With transition-state theory on rev-vdW-DF2//r2SCAN+rVV10, we obtain for Mo(CO)6 adsorbed on a full inhibitor layer of pyridine (bound by pyridine → C5H4N* + ½ H2; 4.5 per nm²) on clean TiN(100) (1.78 nm² cell, gas at 10 Pa) (remark: not checked against measurements; its electronic state is in doubt; with estimated vibrations) a log10 of the equilibrium site occupancy (fraction of sites) by the intact molecule at 250 °C, neglecting reactions of -9.8.
Calculations on tetrakis(dimethylamido)hafnium adsorbed on a full inhibitor layer of aniline (bound by aniline → C6H6N* + ½ H2; 3.9 per nm²) on Cu (100), bare (1.01 nm² cell, gas at 10 Pa) with transition-state theory on rev-vdW-DF2//r2SCAN+rVV10 (remark: not checked against measurements; with estimated vibrations) yield a log10 of the equilibrium site occupancy (fraction of sites) by the intact molecule at 250 °C, neglecting reactions of -9.6.
With transition-state theory on r2SCAN+rVV10, we obtain for tetrakis(dimethylamido)hafnium adsorbed on a full inhibitor layer of acetone (bound by acetone → C3H5O* + ½ H2; 4.7 per nm²) on W (110), bare (1.48 nm² cell, gas at 10 Pa) (remark: not checked against measurements; with estimated vibrations) a log10 of the equilibrium site occupancy (fraction of sites) by the intact molecule at 250 °C, neglecting reactions of -8.3.
Calculations on MoCl5 adsorbed on amorphous HfO2 surface with 6.7 F atoms per nm² (1.19 nm² cell, gas at 10 Pa) with transition-state theory on rev-vdW-DF2//r2SCAN+rVV10 (remark: not checked against measurements; one patch of a glass that a learned potential made; the slab has a lower form) yield a log10 of the equilibrium site occupancy (fraction of sites) by the intact molecule at 250 °C, neglecting reactions of -1.8.
With transition-state theory on r2SCAN+rVV10, we obtain for tetrakis(dimethylamido)hafnium adsorbed on a full inhibitor layer of 3-hexyne (bound by hexyne + H* → C6H11*; 2.8 per nm²), less one molecule per cell, on (0001) surface of wurtzite CoO bearing 5.7 bridging OH groups per square nanometre, representing cobalt native oxide (1.40 nm² cell, gas at 10 Pa) (remark: not checked against measurements; it binds more strongly between the inhibitors; rates may be too high at low temperature; with estimated vibrations) a log10 of the equilibrium site occupancy (fraction of sites) by the intact molecule at 250 °C, neglecting reactions of -7.0.
Calculations on TiBr4 adsorbed on a full inhibitor layer of (dimethylamino)trimethylsilane (bound by SiMe3(NMe2) + H* → SiC3H9* + C2H7N; 2.8 per nm²) on amorphous SiO2 with 4.1 OH per nm² (1.45 nm² cell, gas at 10 Pa) with transition-state theory on r2SCAN+rVV10 (remark: not checked against measurements; one patch of a glass that a learned potential made; the slab has a lower form; with estimated vibrations) yield a log10 of the equilibrium site occupancy (fraction of sites) by the intact molecule at 400 °C, neglecting reactions of -10.3.
With transition-state theory on r2SCAN+rVV10, we obtain for MoF6 adsorbed on a full inhibitor layer of bis(dimethylamino)dimethylsilane (bound by SiMe2(NMe2)2 → SiC6H17N2* + ½ H2; 2.0 per nm²) on bare Mo(110) (1.54 nm² cell, gas at 10 Pa) (remark: not checked against measurements; the adsorbed precursor is ionized, so this holds only at about one per cell; with estimated vibrations) a log10 of the equilibrium site occupancy (fraction of sites) by the intact molecule at 400 °C, neglecting reactions of 0.0.
Calculations on tricarbonyl(2,3-dimethylbutadiene)ruthenium adsorbed on Si(110):H with one Si–H bond per top-layer atom (1.25 nm² cell, gas at 10 Pa) with transition-state theory on HSE06-D3(BJ)//r2SCAN+rVV10 (remark: not checked against measurements) yield a log10 of the equilibrium site occupancy (fraction of sites) by the intact molecule at 250 °C, neglecting reactions of -9.4.